crystal; symmetry; functional; heat of formation [eV per atom]
hexagonal Laves phase YbOs2; -; r2SCAN meta-GGA; -0.2
K2AsOF5; I4mm; r2SCAN meta-GGA; -2.5
Ca3La3Au4; Amm2; r2SCAN meta-GGA; -0.7
LiThNS; P4/nmm; r2SCAN meta-GGA; -2.0
NaNpP2O7; C2; r2SCAN meta-GGA; -2.7
CeRu2B2; Fddd; r2SCAN meta-GGA; -0.6
TlSrInCl6; P-31c; r2SCAN+rVV10; -1.9
RaAl4; I4/mmm; r2SCAN meta-GGA; -0.2
SnPTe3; Pc; r2SCAN+rVV10; 0.0
YScSe3; Cmcm; r2SCAN meta-GGA; -2.1
CeCr3(BO3)4; R32; r2SCAN+U; -2.8
CuAg6; I4/mmm; r2SCAN meta-GGA; 0.0